First-principles data

Compound & Symmetry & Case & Theory & Remark & Result \\
\hline
La4Se7S & P1, #1 & holes & r2SCAN+SOC & The undoped crystal's own electrons and holes change the coefficient by 10 μV/K or more up to 10¹⁹ per cm³ at 600 K and up to 10¹⁹ at 900 K, and the second set's often at heavier doping and lower temperature too. Those values hang on the gap, and on giving electrons and holes the same relaxation time. r2SCAN usually makes a gap too narrow & thermopower at 300 K for a doping level of 1e+18 cm⁻³ 542 uV/K; thermopower at 300 K for a doping level of 1e+19 cm⁻³ 345 uV/K; thermopower at 300 K for a doping level of 1e+20 cm⁻³ 158 uV/K; thermopower at 300 K for a doping level of 1e+21 cm⁻³ 23 uV/K \\
LiGe & I41/a, #88 & electrons & HSE06+SOC & - & thermopower at 300 K for a doping level of 1e+18 cm⁻³ -6 uV/K; thermopower at 300 K for a doping level of 1e+19 cm⁻³ -8 uV/K; thermopower at 300 K for a doping level of 1e+20 cm⁻³ -23 uV/K; thermopower at 300 K for a doping level of 1e+21 cm⁻³ -46 uV/K \\
MgHg4Se5 & I-4m2 & electrons & r2SCAN+SOC & The undoped crystal's own electrons and holes change the coefficient by 10 μV/K or more up to 10¹⁸ per cm³ at 300 K, up to 10¹⁸ at 600 K and up to 10¹⁹ at 900 K, and the second set's often at heavier doping and lower temperature too. Those values hang on the gap, and on giving electrons and holes the same relaxation time. r2SCAN can close a real gap. HSE06 gives these bands a gap of 0.32 eV & thermopower at 300 K for a doping level of 1e+18 cm⁻³ -80 uV/K; thermopower at 300 K for a doping level of 1e+19 cm⁻³ -44 uV/K \\
spinel tin nitride & Fd-3m, #227 & electrons & r2SCAN+SOC & The undoped crystal's own electrons and holes change the coefficient by 10 μV/K or more up to 10¹⁸ per cm³ at 900 K, and the second set's often at heavier doping and lower temperature too. Those values hang on the gap, and on giving electrons and holes the same relaxation time. r2SCAN usually makes a gap too narrow. HSE06 gives these bands a gap of 1.64 eV & thermopower at 300 K for a doping level of 1e+18 cm⁻³ -225 uV/K; thermopower at 300 K for a doping level of 1e+19 cm⁻³ -77 uV/K \\